## MoF* + H* → Mo* + HF* on Mo(321)
r²SCAN+rVV10//rev-vdW-DF2 results
remark: this method puts whole depositions too far uphill
reaction energy relative to isolated adsorbed species, without coadsorbate interactions: 2.06 eV

## bare Ru(0001), reaction MoO2Br2 → MoOBr2* + O*, 1.01 nm² cell
rev-vdW-DF2//r²SCAN+rVV10 results
remark: not checked against measurements; a structure isn't fully relaxed; other bonds change too
reaction energy from the separated reactants to the adsorbed products, with the surface annealed: -3.39 eV

## amorphous SiO2 with 4.1 OH per nm², carrying the product of O-H* + Mo(cht)(CO)3 → O-Mo(CO)3(cht·H)*, reaction Mo(CO)3(cht·H)* + H2 → Mo(CO)2(cht·H)(H2)* + CO, 1.45 nm² surface unit cell
ωB97M-V//r²SCAN+rVV10 results
remark: not checked against measurements; one patch of a glass that a learned potential made; the slab has a lower form
ΔE_rxn (separated reactants → separated products): 0.71 eV